{"formula": "rhombohedral CdO6Sn2Zn", "sg": "R3", "xc": "DFT (LDA)", "hole mass (harmonic mean over directions) [m_e]": 2.367, "shear modulus (Hill average) [GPa]": 49.90, "Young's modulus (Hill average) [GPa]": 135.9, "elastic constant C11 [GPa]": 301.6, "elastic constant C12 [GPa]": 159.3}
{"formula": "β-silicon nitride", "case": "under uniaxial strain of -1.2% in the [1-100] direction", "xc": "PET-OMat-S (machine-learned potential)", "energy relative to the unstrained cell [meV/atom]": 1.560, "uniaxial stress, positive in tension [GPa]": -3.815}
{"formula": "hexagonal AgGeLa3S7", "sg": "P63", "case": "+2% biaxial strain in (0001), no Poisson relaxation", "xc": "DFT-r2SCAN", "hole mass (harmonic mean over directions) [m_e]": 1.140, "energy relative to the unstrained cell [meV/atom]": 7.746, "mean in-plane stress, positive in tension [GPa]": 2.655}
{"formula": "delta′-dititanium nitride", "sg": "I41/amd", "xc": "DFT (LDA)", "density of states within about 0.2 eV of the Fermi level [states/eV per atom]": 0.411}